Simulation summary

When Pd at the coincidence interface of Mo(110) with O-terminated α-quartz SiO2(0001) (one solute atom per 1.19 nm², matched at 17:6 surface cells, rotated by 4.7°, SiO2 strained by -0.9% and -4.3%) is calculated with RPBE (remark: not checked against measurements; an idealized interface, with no sites tried inside the SiO2; the partner has distorted), the segregation energy at the most stable site, relative to a substitutional site in bulk Mo (negative = favorable segregation) is -1.42 eV.